gaseous ZrMe(OMe), name: methoxo(methyl)zirconium; G0W0@ωB97X-D3(BJ)//ωB97X-D3(BJ) (remark: not checked against measurements; a ground state's spin is unsure); negative of the energy of occupied level 1 relative to vacuum, counted from the highest, degenerate levels grouped 6.3 eV; negative of the energy of occupied level 2 relative to vacuum, counted from the highest, degenerate levels grouped 6.4 eV; negative of the energy of occupied level 3 relative to vacuum, counted from the highest, degenerate levels grouped 9.2 eV; negative of the energy of occupied level 4 relative to vacuum, counted from the highest, degenerate levels grouped 10.9 eV; negative of the energy of occupied level 5 relative to vacuum, counted from the highest, degenerate levels grouped 13.3 eV; negative of the energy of occupied level 6 relative to vacuum, counted from the highest, degenerate levels grouped 15.3 eV